DFT results

*Ta(CH3)3Cl + *AlH(CH3)2Cl → *TaH(CH3)3Cl + *Al(CH3)2Cl on Al-terminated Al3Ta(110) was studied in optB88-vdW//rev-vdW-DF2 (remark: this method puts whole depositions too far uphill), where its reaction energy relative to isolated adsorbed species, without coadsorbate interactions equals -0.01 eV.
A C atom (in C2H6Ga; bonded to 3 H and Ga; one of 2 alike) of the adsorbed product of the step O-H* + GaMe3 → O-GaMe2* + CH4 on hydroxyl-terminated wurtzite ZnO(0001) with bridging OH at a surface density of 5.6 nm⁻² (at a coverage of 0.92/nm²) was studied in r2SCAN ΔSCF on r2SCAN+rVV10 geometries (remark: not checked against measurements; the slab has an unscreened polarization field; the product may have lower forms), where its C 1s CLS (ref.: C bonded to 3 H and Ga in GaMe3 gas) equals -2.59 eV, its initial-state part of the C 1s shift (relative to C bonded to 3 H and Ga in gaseous GaMe3) equals -1.55 eV and its final-state (screening) part of the C 1s shift (relative to C bonded to 3 H and Ga in gaseous GaMe3) equals -1.04 eV.
the production of NH2⁻ plus AlH by dissociative attachment of a free electron to vapor-phase AlH(NH2) was studied in CCSD(T)//ωB97X-D3(BJ) (remark: not checked against measurements), where its thermochemical reaction threshold ΔE(0 K) equals 2.33 eV.
Within HSE06 ΔSCF on r2SCAN+rVV10 geometries, a C atom (bonded to 3 H and Ga; one of 3 alike) of intact adsorbed GaMe3 on amorphous Si3N4 with 4.3 NH2 and 4.3 NH per nm² (coverage 0.86 per nm²) (remark: not checked against measurements; one small patch, and a learned potential made the glass; the surface is metastable, as it has a lower form) is found to have a C 1s CLS (ref.: C bonded to 3 H and Ga in GaMe3 gas) of -2.29 eV.
Within rev-vdW-DF2, c-[C(C(C)(CH))CCC(CH3)(O)CHCH]* + O* → c-[C(C(C)2)CCC(CH3)(O)CHCH]* + OH* on Ru(10-11) (remark: this method missed its lab check) is found to have an E_a relative to separately adsorbed reactants of 1.90 eV.
tungsten cluster (n = 3) on a bare alpha-phase MoO3(010) substrate was studied in r2SCAN+rVV10 (remark: this method missed its lab check; reactions weren't searched for, so a lower one may exist), where its energy of the surface-bond-breaking configuration relative to the lowest-energy intact configuration equals -0.14 eV.
A Cl dopant on an O site (Cl_{O}) in B-O5Ta2 (Wyckoff position 4e, coordinated by 2 Ta at 1.91 Å on average) was studied in DD-RSH-CAM, where its shortest Cl–Ta bond length, q = +1 equals 2.44 Å, its off-center displacement of Cl (charge state +1) equals 0.54 Å, its shortest Cl–Ta bond length, q = 0 equals 2.41 Å and its off-center displacement of Cl (charge state 0) equals 0.60 Å.
An O atom (bonded to 1 Ga and 2 Zn; 3.30 Å from the defect) at interstitial H (charge -1; as a hydroxyl; nearest metals Ga at 2.6 Å, Zn at 2.6 Å, Zn at 2.7 Å, In at 3.0 Å and Ga at 3.2 Å) in InGaZnO4 (amorphous) was studied in DFT-r2SCAN (remark: such values missed their lab check; a learned potential made the glass; it may ionize in a larger cell; metals trap two of the electrons, and in HSE06 such forms are almost never as stable as charge +1; includes a lasting rearrangement of the glass), where its nuclear quadrupole coupling constant C_Q of ¹⁷O equals -4.06 MHz and its quadrupole asymmetry parameter η equals 0.73.
Interstitial Rh (Rh_{i}) in GaN (spin state with total moment 2 μB for defect charge +1 and 1 μB for defect charge 0) was studied in DD-r2SCAN (remark: one vibration describes it poorly; from an extrapolated curve; such values missed their lab check), where its mean number of phonons emitted (Huang–Rhys factor) on relaxing in charge state 0 from the charge +1 geometry equals 91.
The reaction Ru(chd)(CO)3 → Ru(chd)(CO)2* + CO (Ru(chd)(CO)3 = tricarbonyl(1,3-cyclohexadiene)ruthenium) on amorphous Al2O3 surface bearing 7.2 OH groups per nm² (simulation cell cross-section 1.11 nm²) was studied in r2SCAN+rVV10 (remark: one patch of a glass that a learned potential made; other bonds change too; the slab has a lower form), where its Bader atomic charge of the O atom taking part in the reaction, at the transition state equals -1.39 e, its Bader atomic charge of the Ru atom taking part in the reaction, at the transition state equals 0.86 e and its Bader atomic charge of the C atom taking part in the reaction, at the transition state equals 1.01 e.
An N atom (bonded to 2 C and Si) of intact adsorbed SiH3(NiPr2) on bare MgO(100) (coverage 0.71 per nm²) was studied in PBEsol ΔSCF on r2SCAN+rVV10 geometries (remark: not checked against measurements), where its N 1s CLS (reference: N bonded to 2 C and Si in SiH3(NiPr2) gas) equals -1.31 eV.
Within rev-vdW-DF2, the reaction HCOOH* → HCO* + OH* on Rh(111) precovered with 3.0 CH2CHCH2 per nm² (1.01 nm² cell) (remark: not checked against measurements) is found to have a reaction energy relative to isolated adsorbed species, without coadsorbate interactions of -0.24 eV.
single Hf adatom on a free-standing pristine 1H-MoSe2 monolayer was studied in HSE06+rVV10 on r2SCAN+rVV10 geometries (remark: the same calculation in r2SCAN+rVV10 missed its lab check; the top is a crossing of two electronic states; a lower path may be missing; the highest hop lies on one face, not in the crossing), where its relative energy of the permeation transition state (reference: isolated atom) equals -1.92 eV.
An O atom (bonded to 3 Hf at 1.97 to 2.09 Å; 3.8 Å from the defect's centre; 3.2 Å into the amorphous HfO2 from the interface) at an O vacancy (charge +1; spin moment 1 μB; 5.5 Å into the amorphous HfO2 from the interface) in a stack of amorphous HfO2 on amorphous SiO2 was studied in PBEsol ΔSCF on HSE06 geometries (remark: atoms' shifts narrowly missed their lab check; one small model of the interface; the mean of any spin-split line), where its O 1s CLS vs. the same atom with the defect absent equals 0.26 eV.
Within scalar-relativistic r2SCAN, an isolated pair of neutral Al and Hg atoms (lowest electronic state found, the interaction energy over the bare nuclei's repulsion) (remark: not checked against measurements) is found to have a screening function φ(2 Å) of 0.000203, a screening function φ(2.2 Å) of 3.94e-05, a screening function φ(2.4 Å) of -3.78e-05 and a screening function φ(2.6 Å) of -6.78e-05.
A complex of the Si self-interstitial and B at a substitutional site (Si_{i}–B_{Si}) in Si (charge 0, spin 1/2, about Cs symmetry, nucleus: Si with 4 Si at 2.32 to 2.35 Å, 6.67 Å from the atom with the most spin) was studied in DD-PBE0 on HSE06 geometries (remark: this charge is never the stable one; the isotropic part lacks core polarization), where its ²⁹Si Fermi contact term equals -16.1 MHz and its anisotropic part b of the silicon-29 hyperfine interaction (where A∥ = a + 2b) equals -1.76 MHz.
Within r2SCAN-D4//ωB97X-D3(BJ), gaseous OsO2F⁻ (singlet, anion of: fluorodioxoosmium) is found to have a singlet–triplet electronic energy gap (E_T − E_S) of 0.22 eV.
Within DFT-r2SCAN, wurtzite Al0.83Sc0.17N doped with 8.33% Y on the cation sites (unstressed, disorder represented by a single Al36Sc8Y4N48 quasirandom cell) is found to have a basal-plane static dielectric constant at fixed strain of 9.31 and a static k value along c at fixed strain of 12.17.
Within r2SCAN+rVV10, the ligand transfer F* + HI → I* + HF, which hands I to a top Si atom (originally bonded to 3 O and 1 F) on α-cristobalite SiO2(101), θ(F) = 4.9 nm⁻² (1.63 nm^2 surface supercell) is found to have a q_TS(Si) of the reacting atom (Bader) of 3.21 e, a q_TS(F) of the reacting atom (Bader) of -0.79 e, a q_TS(H) of the reacting atom (Bader) of 0.55 e and a q_TS(I) of the reacting atom (Bader) of -0.43 e.
gaseous Zr2(NMe2)6I2 (from the crystal with space group P-1, 2 formula units per primitive cell) was studied in rev-vdW-DF2, where its dipole moment equals 0.01 D, its average Zr–I bond length equals 2.864 Å, its average Zr–N bond length equals 2.169 Å and its mean bridged Zr-Zr distance equals 3.466 Å.
gaseous Al(EtCp) (name: (ethylcyclopentadienyl)aluminium) was studied in ωB97M-V//ωB97X-D3(BJ), where its spin multiplicity of the ground state equals 1.
wurtzite GaN co-doped with Ca (8.33% of cation sites) and Hf (8.33% of cation sites) (fully relaxed, single Ga40Ca4Hf4N48 SQS, single domain) was studied in DFT-PBEsol (remark: not checked against measurements), where its 33 component of the piezoelectric stress tensor e equals 1.10 C m⁻², its 31 component of the piezoelectric stress tensor e equals -0.46 C m⁻², its 15 component of the piezoelectric stress tensor e equals -0.31 C m⁻² and its piezoelectric modulus e31,f of a laterally clamped film equals -0.86 C m⁻².
Within DFT-r2SCAN, an In atom (bonded to 5 O at 2.07 to 2.23 Å) in amorphous 3:2:1 indium-gallium-zinc oxide (no defects, quench #1) (remark: such values missed their lab check, which had only other elements; a learned potential made the glass; the sign means little, as η is near 1) is found to have an indium-115 quadrupolar coupling C_Q of 244 MHz and a quadrupole asymmetry parameter η of 0.95.
Within r2SCAN+rVV10//rev-vdW-DF2, CH3C(C)CH on Al/Ni-terminated NiAl(110) (remark: the same calculation in rev-vdW-DF2 missed its lab check) is found to have an E_f (vs. CH4(g), H2(g)) of 5.21 eV.